Computed values

compound	space group	case	theory	remark	result
Ag2IrO4	C2/m	-	DFT-r2SCAN	the magnetic order is undecided	largest atomic moment 0.32 μB; magnetisation 0.11 T; size of the spin polarisation at Fermi level 57 %; lead of parallel spins over the best other order 2 meV per magnetic atom
orthorhombic MgN2Si	-	(100) surface	DFT-r2SCAN	-	surface energy 2.10 J/m²